DFT results

[r2SCAN] Mg3Ta2O8 (space group C2/c), at 300 K: phonon thermal conductivity = 5.3 W m-1 K-1, phonon thermal conductivity of the isotopically pure crystal = 5.3 W m-1 K-1, κ_lat (grain size 100 nm) = 3.4 W m-1 K-1, phonon thermal diffusivity = 2.1 mm²/s, C_V = 2.47 MJ/(m³ K), C_v-weighted anharmonic phonon linewidth as % of frequency = 1.9
[r²SCAN+rVV10] PdS₂ (palladium disulfide) (space group No. 12), at 600 K: phononic part of the thermal conductivity for heat flow along the crystallographic a axis = 0.58 W m-1 K-1, b-direction phonon thermal conductivity k_ph = 15 W m-1 K-1, LTC along the c-axis = 6.2 W m-1 K-1
[r2SCAN] Ti₂Ni₂GaBi (space group No. 122), at 300 K: phononic part of the thermal conductivity for heat flow along the crystallographic a axis = 9.1 W m-1 K-1, b-direction phonon thermal conductivity k_ph = 9.1 W m-1 K-1, LTC along the c-axis = 7.8 W m-1 K-1
[r2SCAN] SrSbF₅ (space group No. 57), at 300 K: phononic part of the thermal conductivity for heat flow along the crystallographic a axis = 0.78 W m-1 K-1, b-direction phonon thermal conductivity k_ph = 0.85 W m-1 K-1, LTC along the c-axis = 1.2 W m-1 K-1
[r2SCAN] AuInS (space group No. 14), at 300 K: phononic part of the thermal conductivity for heat flow along the crystallographic a axis = 10 W m-1 K-1, b-direction phonon thermal conductivity k_ph = 9.0 W m-1 K-1, LTC along the c-axis = 4.4 W m-1 K-1
[r2SCAN] Zn₃CrN₄ (space group No. 31), at 300 K: phonon thermal conductivity = 29 W m-1 K-1, phonon thermal conductivity of the isotopically pure crystal = 30 W m-1 K-1, κ_lat (grain size 100 nm) = 9.0 W m-1 K-1, phonon thermal diffusivity = 11 mm²/s, C_V = 2.71 MJ/(m³ K), C_v-weighted anharmonic phonon linewidth as % of frequency = 1.6
[r2SCAN] MgInCr₄Se₈ (space group No. 216), at 300 K (remark: metallic, and in good metals electrons carry most of the heat; the lattice part leaves out scattering by electrons, so may be too high): phonon thermal conductivity = 6.2 W m-1 K-1, phonon thermal conductivity of the isotopically pure crystal = 6.3 W m-1 K-1, κ_lat (grain size 100 nm) = 3.3 W m-1 K-1, phonon thermal diffusivity = 3.6 mm²/s, C_V = 1.72 MJ/(m³ K), C_v-weighted anharmonic phonon linewidth as % of frequency = 1.0
[r2SCAN] CuWO₄ (copper tungstate) (space group No. 2), at 300 K: phonon thermal conductivity = 6.1 W m-1 K-1, phonon thermal conductivity of the isotopically pure crystal = 6.2 W m-1 K-1, κ_lat (grain size 100 nm) = 4.0 W m-1 K-1, phonon thermal diffusivity = 2.4 mm²/s, C_V = 2.53 MJ/(m³ K), C_v-weighted anharmonic phonon linewidth as % of frequency = 2.0
[r2SCAN] WC-type niobium nitride (space group No. 187), at 600 K (remark: metallic, and in good metals electrons carry most of the heat; by PBEsol, their part is 24 W/(m K) at 300 K; the lattice part leaves out scattering by electrons, so may be too high): phononic part of the thermal conductivity for heat flow along the crystallographic a axis = 77 W m-1 K-1, b-direction phonon thermal conductivity k_ph = 77 W m-1 K-1, LTC along the c-axis = 86 W m-1 K-1
[r²SCAN+U] Rb₅LiNiSi₂O₈ (space group No. 15), at 300 K: phononic part of the thermal conductivity for heat flow along the crystallographic a axis = 1.0 W m-1 K-1, b-direction phonon thermal conductivity k_ph = 0.55 W m-1 K-1, LTC along the c-axis = 0.80 W m-1 K-1
[r²SCAN+U] InGa₂MoO₆ (space group No. 15), at 600 K: phononic part of the thermal conductivity for heat flow along the crystallographic a axis = 7.7 W m-1 K-1, b-direction phonon thermal conductivity k_ph = 9.2 W m-1 K-1, LTC along the c-axis = 12 W m-1 K-1
[r2SCAN] AuAsO₄ (space group No. 15), at 600 K: phononic part of the thermal conductivity for heat flow along the crystallographic a axis = 5.0 W m-1 K-1, b-direction phonon thermal conductivity k_ph = 1.8 W m-1 K-1, LTC along the c-axis = 4.7 W m-1 K-1
[r²SCAN+rVV10] PdBr₂ (palladium(II) bromide) (space group No. 15), at 300 K: phononic part of the thermal conductivity for heat flow along the crystallographic a axis = 0.80 W m-1 K-1, b-direction phonon thermal conductivity k_ph = 0.75 W m-1 K-1, LTC along the c-axis = 4.0 W m-1 K-1
[r2SCAN] Ba₃SrSi₂ (space group No. 26), at 600 K: phononic part of the thermal conductivity for heat flow along the crystallographic a axis = 0.53 W m-1 K-1, b-direction phonon thermal conductivity k_ph = 0.49 W m-1 K-1, LTC along the c-axis = 0.53 W m-1 K-1
[r²SCAN+rVV10] Ba₂GeSe₄ (space group No. 11), at 300 K: phononic part of the thermal conductivity for heat flow along the crystallographic a axis = 0.62 W m-1 K-1, b-direction phonon thermal conductivity k_ph = 0.68 W m-1 K-1, LTC along the c-axis = 0.73 W m-1 K-1
[r2SCAN] Ba3Mg2Cu2P4 (space group P-3m1), at 600 K: phonon thermal conductivity = 1.3 W m-1 K-1, phonon thermal conductivity of the isotopically pure crystal = 1.3 W m-1 K-1, κ_lat (grain size 100 nm) = 1.1 W m-1 K-1, phonon thermal diffusivity = 0.79 mm²/s, C_V = 1.69 MJ/(m³ K), C_v-weighted anharmonic phonon linewidth as % of frequency = 5.6
[r2SCAN] Au₃ScO₆ (space group No. 2), at 300 K: phonon thermal conductivity = 10 W m-1 K-1, phonon thermal conductivity of the isotopically pure crystal = 10 W m-1 K-1, κ_lat (grain size 100 nm) = 6.8 W m-1 K-1, phonon thermal diffusivity = 4.4 mm²/s, C_V = 2.33 MJ/(m³ K), C_v-weighted anharmonic phonon linewidth as % of frequency = 1.5
[r²SCAN+U] Ba₃MnTi₂O₉ (space group No. 186), at 300 K: phonon thermal conductivity = 5.0 W m-1 K-1, phonon thermal conductivity of the isotopically pure crystal = 5.0 W m-1 K-1, κ_lat (grain size 100 nm) = 3.2 W m-1 K-1, phonon thermal diffusivity = 2.0 mm²/s, C_V = 2.53 MJ/(m³ K), C_v-weighted anharmonic phonon linewidth as % of frequency = 2.0
[r²SCAN+U] SrCo3(PO4)3 (space group Imma), at 300 K: phonon thermal conductivity = 4.2 W m-1 K-1, phonon thermal conductivity of the isotopically pure crystal = 4.2 W m-1 K-1, κ_lat (grain size 100 nm) = 2.9 W m-1 K-1, phonon thermal diffusivity = 1.8 mm²/s, C_V = 2.37 MJ/(m³ K), C_v-weighted anharmonic phonon linewidth as % of frequency = 1.6
[r²SCAN+rVV10] Sr3CaS4 (space group P4/mmm), at 600 K: phonon thermal conductivity = 4.3 W m-1 K-1, phonon thermal conductivity of the isotopically pure crystal = 4.3 W m-1 K-1, κ_lat (grain size 100 nm) = 2.9 W m-1 K-1, phonon thermal diffusivity = 2.7 mm²/s, C_V = 1.56 MJ/(m³ K), C_v-weighted anharmonic phonon linewidth as % of frequency = 3.3
[r²SCAN+U] SrCr₂SnO₆ (space group No. 146), at 300 K: phonon thermal conductivity = 11 W m-1 K-1, phonon thermal conductivity of the isotopically pure crystal = 11 W m-1 K-1, κ_lat (grain size 100 nm) = 5.1 W m-1 K-1, phonon thermal diffusivity = 4.1 mm²/s, C_V = 2.74 MJ/(m³ K), C_v-weighted anharmonic phonon linewidth as % of frequency = 1.3
[r2SCAN] MgRu₂O₆ (space group No. 162), at 300 K: phononic part of the thermal conductivity for heat flow along the crystallographic a axis = 5.5 W m-1 K-1, b-direction phonon thermal conductivity k_ph = 5.5 W m-1 K-1, LTC along the c-axis = 3.5 W m-1 K-1
[r2SCAN] NaTiO(PO4) (space group P21/c), at 300 K: phonon thermal conductivity = 2.7 W m-1 K-1, phonon thermal conductivity of the isotopically pure crystal = 2.7 W m-1 K-1, κ_lat (grain size 100 nm) = 2.4 W m-1 K-1, phonon thermal diffusivity = 1.1 mm²/s, C_V = 2.52 MJ/(m³ K), C_v-weighted anharmonic phonon linewidth as % of frequency = 4.6
[r²SCAN+U] double perovskite Sr₂MnUO₆, at 300 K: phonon thermal conductivity = 3.0 W m-1 K-1, phonon thermal conductivity of the isotopically pure crystal = 3.0 W m-1 K-1, κ_lat (grain size 100 nm) = 2.3 W m-1 K-1, phonon thermal diffusivity = 1.2 mm²/s, C_V = 2.45 MJ/(m³ K), C_v-weighted anharmonic phonon linewidth as % of frequency = 3.4
[r2SCAN] Y₂NCl₃ (space group No. 60), at 300 K: phonon thermal conductivity = 1.7 W m-1 K-1, phonon thermal conductivity of the isotopically pure crystal = 1.7 W m-1 K-1, κ_lat (grain size 100 nm) = 1.5 W m-1 K-1, phonon thermal diffusivity = 1.0 mm²/s, C_V = 1.69 MJ/(m³ K), C_v-weighted anharmonic phonon linewidth as % of frequency = 3.9
[r2SCAN] K₂Sm₂IrO₇ (space group No. 167), at 600 K: phononic part of the thermal conductivity for heat flow along the crystallographic a axis = 1.4 W m-1 K-1, b-direction phonon thermal conductivity k_ph = 1.4 W m-1 K-1, LTC along the c-axis = 1.9 W m-1 K-1
[r2SCAN] SrZn2WN4 (space group I-42m), at 600 K: phononic part of the thermal conductivity for heat flow along the crystallographic a axis = 3.9 W m-1 K-1, b-direction phonon thermal conductivity k_ph = 3.9 W m-1 K-1, LTC along the c-axis = 2.6 W m-1 K-1
[r2SCAN] bilayer ruthenate Ca₃Ru₂O₇, at 600 K: phononic part of the thermal conductivity for heat flow along the crystallographic a axis = 3.0 W m-1 K-1, b-direction phonon thermal conductivity k_ph = 3.0 W m-1 K-1, LTC along the c-axis = 3.4 W m-1 K-1
[r²SCAN+rVV10] Bi₂In₃S₇ (space group No. 36), at 300 K (remark: metallic, and in good metals electrons carry most of the heat; the lattice part leaves out scattering by electrons, so may be too high): phononic part of the thermal conductivity for heat flow along the crystallographic a axis = 0.67 W m-1 K-1, b-direction phonon thermal conductivity k_ph = 0.88 W m-1 K-1, LTC along the c-axis = 0.83 W m-1 K-1
[r2SCAN] Dy₂CuB₈O₁₆ (space group No. 14), at 600 K: phononic part of the thermal conductivity for heat flow along the crystallographic a axis = 4.1 W m-1 K-1, b-direction phonon thermal conductivity k_ph = 2.3 W m-1 K-1, LTC along the c-axis = 1.7 W m-1 K-1
[r2SCAN] tetragonal samarium vanadate (space group No. 141), at 600 K: phononic part of the thermal conductivity for heat flow along the crystallographic a axis = 4.0 W m-1 K-1, b-direction phonon thermal conductivity k_ph = 4.0 W m-1 K-1, LTC along the c-axis = 5.2 W m-1 K-1
[r2SCAN] K3Sc3SnS8 (space group R-3m), at 600 K: phononic part of the thermal conductivity for heat flow along the crystallographic a axis = 1.7 W m-1 K-1, b-direction phonon thermal conductivity k_ph = 1.7 W m-1 K-1, LTC along the c-axis = 0.90 W m-1 K-1